## lanthanum iridium boride LaIr$_2$B$_2$ (space group Fddd, no. 70)
SevenNet-l3i5 (machine-learned potential) results
volume: 16 Å³ per atom